Compound & System & Theory & Remark & Initial-state O 1s core-level binding energy shift relative to the O average in the defect-free film [eV] & Defect-induced initial-state shift in the O 1s binding energy of the same atom [eV] \\
\hline
a-In-Ga-O (cation ratio In:Ga = 1:1) & O atom (bonded to 2 In and 1 Ga; 3.21 Å from the defect) at an O vacancy (charge +2; the missing O was bonded to 2 In and 1 Ga; nearest metals Ga at 2.5 Å, In at 2.5 Å, In at 2.6 Å, Ga at 2.7 Å and In at 3.4 Å) & DFT (r2SCAN) & not checked against measurements; a learned potential made the glass; without the cell's charged background, about 0.2 eV higher per unit of positive charge; with the core hole its sign may differ & 0.00 & 0.08 \\